First-principles data

* film of nickel(001) on polar orthorhombic hafnia-structured zirconia(110): r2SCAN+rVV10 with HSE06 band edges n-type Schottky barrier 2.49 eV [measured: Ni on ZrO2 (cubic): Schottky barrier for electrons 2.04 eV (single crystal, (001) face, yttria-stabilised, about 0.5 monolayer Al at interface, from gap 5.80 eV minus hole barrier, XPS)]